Simulation summary

[r2SCAN meta-GGA] SnGeSSe3 [P3m1], Bi substituting for Sn, under -1.6% of biaxial strain in the (0001) plane, 1 in 4 (remark: doubtful: it includes the strain energy of another functional's geometry): substitutional energy = 1.43 eV
[DFT (PBEsol)] CuAu-I ordered InGaAs₂ [P-4m2], Mg_In, 1 in 8: substitutional energy = 0.02 eV
[MACE-MPA-0 (machine-learned potential)] rock-salt HfC [Fm-3m], O_C, 1 in 16: substitutional energy = -3.97 eV
[SevenNet-0 (machine-learned potential)] ZrCuSi2 [P4/nmm], In substituting for Si (8-fold site), 1 in 16: substitutional energy = 0.87 eV
[r2SCAN meta-GGA] TiAlO₃ [R-3], Zr_Ti, 1 in 8 (remark: doubtful: it includes the strain energy of another functional's geometry): substitutional energy = -0.44 eV
[PBE+D3(BJ)] Mo₂S₃Se [P-6m2], Nb_Mo (site 1 of 3), 1 in 12: substitutional energy = -0.42 eV
[SevenNet-0+D3(BJ) (machine-learned potential)] InGaAl₂O₆ [R3], Cd_In, 1 in 4: substitutional energy = 2.18 eV
[DFT (PBE)] HfSiC2 [P3m1], Al substituting for Si (site 1 of 2), 1 in 8: substitutional energy = 0.95 eV